[DFT (PBEsol)] BaCaZnS₃ (space group Cmcm, #63): hole effective mass (harmonic mean over directions) = 0.574 m0
[PET-MAD-S 1.6 (machine-learned potential)] Mg₂CdO₃ (space group P-3m1, #164), +1.6% biaxial strain in the (10-10) plane, other dimensions held: strain energy = 5.974 meV/atom, avg. in-plane stress (+ = tension) = 5.488 GPa
[HSE06 hybrid DFT] Ba₂SrSO₆ (space group Fm-3m, #225): theoretical E_g^dir = 5.599 eV, isotropic shear modulus μ (Hill approximation) = 64.27 GPa, Young's modulus E in the Hill approximation = 164.6 GPa, elastic stiffness c11 = 233.9 GPa, elastic stiffness c12 = 70.77 GPa, elastic stiffness c44 = 54.76 GPa
[PET-MAD-S 1.6 (machine-learned potential)] In₄PBiSb₂ (space group R3m, #160) (remark: without LO-TO splitting): top zone-centre optical mode = 299 cm-1
[DFT (PBEsol)] LuAlSi2O7 (space group C2) (remark: without LO-TO splitting): top zone-centre optical mode = 999 cm-1
[PBEsol+DMFT] titanium aluminide (space group Pnma, #62): largest long-lived d-shell local moment in the paramagnetic state = 0.178 μ_B, largest unscreened (instantaneous) d-shell local moment = 1.673 μ_B, ratio of the quasiparticle effective mass to the band mass = 1.206
[DFT (PBEsol)] SnGeSi₄ (space group Imm2, #44): average volume per atom = 22.6 Å³/atom
[r2SCAN+rVV10] Nb₂RuNiSn₂ (space group I-42d, #122): hole effective mass (harmonic mean over directions) = 0.453 m0